{"formula": "Ca₃Ru", "sg": "Cmmm, no. 65", "xc": "r²SCAN", "density [g/cm³]": 2.75, "energy above competing phases [meV/atom]": 134, "cohesive energy [eV/atom]": 3.00, "states at Fermi level [per eV per atom]": 0.63}
{"formula": "RhZn₃Sb₃", "sg": "P3̄, no. 147", "case": "no spin", "xc": "r2SCAN+rVV10", "density [g/cm³]": 7.18, "cohesive energy [eV/atom]": 2.77, "states at Fermi level [per eV per atom]": 0.352}
{"formula": "scheelite-type scandium vanadate", "sg": "I4₁/a, no. 88", "xc": "r²SCAN", "density [g/cm³]": 4.25, "cohesive energy [eV/atom]": 6.46, "expt.": "ScVO4 (I41/amd): density = 3600 kg/m³"}
{"formula": "Mg₃V₇Si₅O₂₀", "sg": "C2/m, no. 12", "xc": "r2SCAN+U", "density [g/cm³]": 4.30, "energy above competing phases [meV/atom]": 21}
{"formula": "RbNaMn₂P₂", "sg": "P4/nmm, no. 129", "xc": "r2SCAN+rVV10", "density [g/cm³]": 3.65, "energy above competing phases [meV/atom]": 6, "cohesive energy [eV/atom]": 3.34}
{"formula": "NiGa₂Sb₃", "sg": "P3m1, no. 156", "xc": "r2SCAN+rVV10", "density [g/cm³]": 6.81, "energy above competing phases [meV/atom]": 79, "cohesive energy [eV/atom]": 3.38, "states at Fermi level [per eV per atom]": 0.30}
{"formula": "HfFe₂Si₂", "sg": "Pbcm, no. 57", "xc": "r²SCAN", "density [g/cm³]": 8.75, "energy above competing phases [meV/atom]": -14, "cohesive energy [eV/atom]": 5.54, "states at Fermi level [per eV per atom]": 0.49}
{"formula": "La2PdIrO6", "sg": "P21/c", "xc": "r²SCAN", "density [g/cm³]": 8.26, "energy above competing phases [meV/atom]": 46, "cohesive energy [eV/atom]": 5.87}
{"formula": "Au4PCl", "sg": "C2/m", "xc": "r2SCAN+rVV10", "density [g/cm³]": 10.72, "energy above competing phases [meV/atom]": 102, "cohesive energy [eV/atom]": 3.47, "states at Fermi level [per eV per atom]": 0.17}
{"formula": "Ba₈CuAuO₈", "sg": "Cm, no. 8", "case": "no spin", "xc": "r²SCAN", "density [g/cm³]": 6.26, "cohesive energy [eV/atom]": 4.92}
{"formula": "Ni₂In₂O₅", "sg": "C2/c, no. 15", "xc": "r2SCAN+U", "density [g/cm³]": 6.95, "energy above competing phases [meV/atom]": 74}
{"formula": "Nb₃Cr₂In", "sg": "P4₂/mmc, no. 131", "xc": "r²SCAN", "density [g/cm³]": 7.91, "energy above competing phases [meV/atom]": 175, "cohesive energy [eV/atom]": 4.66, "states at Fermi level [per eV per atom]": 0.56}
{"formula": "Ti₆MnGe", "sg": "Pmmn, no. 59", "xc": "r²SCAN", "density [g/cm³]": 5.24, "energy above competing phases [meV/atom]": 56, "cohesive energy [eV/atom]": 4.63, "states at Fermi level [per eV per atom]": 0.76}
{"formula": "Mn2Au3Sb3", "sg": "P4/mmm", "xc": "r2SCAN+rVV10", "density [g/cm³]": 10.46, "energy above competing phases [meV/atom]": 121, "cohesive energy [eV/atom]": 3.42, "states at Fermi level [per eV per atom]": 0.33}
{"formula": "NbCuAu3As2", "sg": "P-6", "case": "no spin", "xc": "r2SCAN+rVV10", "density [g/cm³]": 12.04, "cohesive energy [eV/atom]": 4.12, "states at Fermi level [per eV per atom]": 0.341}
{"formula": "Ga2Ge7", "sg": "Pmna", "xc": "r²SCAN", "density [g/cm³]": 5.36, "energy above competing phases [meV/atom]": 30, "cohesive energy [eV/atom]": 3.62, "states at Fermi level [per eV per atom]": 0.12}